Calculated properties

| formula | symmetry | system | method | remark | formation enthalpy [eV/atom] |
|---|---|---|---|---|---|
| antiperovskite Ti3InC | Pm-3m | - | r2SCAN | doubtful: it includes the strain energy of another functional's geometry | -0.67 |
| orthorhombic PdPtNi2Zn4 | Pmmm | superlattice period 2 + 2 | MACE-MPA-0 (machine-learned potential) | - | -0.39 |
| orthorhombic WGeSi | Cmmm | - | PET-OMat-S (machine-learned potential) | - | -0.10 |
| NbO2F | P4/mmm | - | PBEsol | - | -2.80 |
| Ir2Cu3Ni3 | P2/m | 3 + 3 superlattice | r²SCAN+rVV10 | doubtful: it includes the strain energy of another functional's geometry | 0.10 |
| tetragonal NiAgCu2Al2 | P4mm | superlattice period 1 + 1 | SCAN | doubtful: it includes the strain energy of another functional's geometry | -0.30 |
| orthorhombic Y4AlInN6 | Pmmn | superlattice period 2 + 2 | PBE | - | -1.16 |
| AlGaPAs | R3m | 2 + 2 superlattice | LDA | doubtful: it includes the strain energy of another functional's geometry | -0.43 |
| CuPt-ordered In0.5Ga0.5Sb | - | - | SCAN | doubtful: it includes the strain energy of another functional's geometry | -0.14 |
| orthorhombic TaNbCN | Pmm2 | superlattice period 4 + 4 | MACE-MPA-0 (machine-learned potential) | - | -0.64 |
| tetragonal SnPbSeTe | P4/mmm | - | SCAN | doubtful: it includes the strain energy of another functional's geometry | -0.35 |
| Nb2AlC MAX phase | - | - | PBE | - | -0.60 |